Formula, Symmetry, System, Theory, Remark, Result
K4 O6 S1 Se1, P3m1, -2% biaxial strain in the (0001) plane, r²SCAN+D3(BJ), -, "lowest zone-center optical phonon frequency (negative if imaginary) -64.01 cm-1; mean high-frequency relative permittivity 2.506; n_avg (long-wavelength limit, mean over directions) 1.583; refractive index difference n_e − n_o -0.042"
Cu1 Ge1 Zr2, P4/mmm, on the lattice of Ti2CuGe, DFT-r2SCAN, -, mean distance to the closest neighbouring atom 2.732 Å; average nearest-neighbor distance at the 12-coordinate Zr site 2.750 Å
C1 P1 Sb2 Zr4, P-3m1, -, DFT-r2SCAN, -, average volume per atom 19.6 Å^3/atom
Rh1 Sc1 Zn4, F-43m, "+2.4% uniaxial strain along [001], other dimensions held", SevenNet-0 (machine-learned potential), -, strain energy 2.945 meV per atom; tension-positive uniaxial stress 2.499 GPa
Ge1 Hf1 Li1 Rh1, F-43m, -, DFT-r2SCAN, -, theoretical smallest valence-to-conduction band gap at the same k-point 2.152 eV
Ca1 O8 Sr1 W2, I-4, -, DFT-HSE06, -, theoretical band gap 5.86 eV
BiPTe2S, P2/m, -, DFT (LDA), without LO-TO splitting, highest optical phonon frequency at Γ 272 cm-1
Zr2CAs, P63/mmc, -, rev-vdW-DF2, -, density of states within about 0.2 eV of the Fermi energy 0.642 states/eV per atom
In3AlP2Sb2, Pmm2, -, SOGGA, -, formation energy from the elements -0.07 eV/atom
Mg1 Ru1 Y2, P4/mmm, -, revTPSS, -, formation energy from the elements -0.24 eV/atom
Ag1 In1 Mn1 Se3, P1, -, MVS, -, total magnetic moment per atom 0.00 Bohr magnetons per atom
Ge1 Mg1 Se2, P-3m1, -, PET-OMAD-S (machine-learned potential), doubtful, "lattice thermal conductivity at 300 K, averaged over x, y and z 1.430 W/(m K); κ_L (⊥ c, 300 K) 1.393 W/(m K); lattice thermal conductivity κ_L along c at 300 K 1.502 W/(m K); isotopically pure lattice thermal conductivity κ_pure at 300 K, averaged over x, y and z 1.437 W/(m K)"
La1 O6 Pt1 Sb1, P312, -, DFT-PBEsol, -, second-order elastic constant C33 165.8 GPa; second-order elastic constant C44 59.59 GPa; ν_H 0.342; polycrystalline P-wave velocity 5.422 km s⁻¹; polycrystalline shear wave velocity 2.658 km s⁻¹; Debye characteristic temperature from elastic data 370.3 K
Ca4Sn2Se7S, Pm, -, DFT-r2SCAN, -, average volume per atom 25.9 Å^3/atom
Al1 Hf2 Pt3, R-3m, -, DFT-r2SCAN, -, average volume per atom 16.8 Å^3/atom
Cs2SnBrCl3I2, Fmm2, -, DFT-r2SCAN, -, ρ 4.024 g/cm3; mean distance to the closest neighbouring atom 2.885 Å; length of lattice vector a 10.55 Å; cell length b 11.29 Å; lattice constant c 11.43 Å; mean nearest-neighbour (NN) separation for bromine 2.643 Å
Lu2MoO6, I-42m, -, PET-OMat-S (machine-learned potential), without LO-TO splitting, highest optical phonon frequency at Γ 884 cm-1
TaVIr2, I-4m2, on the lattice of TaCoIr2, DFT-HSE06, -, density of states within about 0.2 eV of the Fermi energy 0.549 states/eV per atom; average Fermi velocity 4.280 10⁵ m/s
Al2 Ga2 P1 Sb3, Cmm2, -, DFT-HSE06, -, electron effective mass m* 0.16 m_0
Ca2 I6 V1, P-31m, -, rVV10, -, total magnetic moment per atom 0.33 Bohr magnetons per atom
B2 N1 P1, I-42d, -, DFT-PBEsol, -, polycrystalline shear wave velocity 8.321 km s⁻¹; Debye characteristic temperature from elastic data 1333 K
V6Pd2CuAu, Amm2, -, SevenNet-0 (machine-learned potential), -, polycrystalline shear wave velocity 2.303 km s⁻¹; Debye characteristic temperature from elastic data 322.4 K
As1 Cu1 Li2, P6_3/mmc, -, DFT-HSE06, -, average volume per atom 15.0 Å^3/atom
F5 K1 Na1 O1 Rb1 Ti1, Imm2, -, SevenNet-l3i5 (machine-learned potential), -, lowest zone-center optical phonon frequency (negative if imaginary) 28.60 cm-1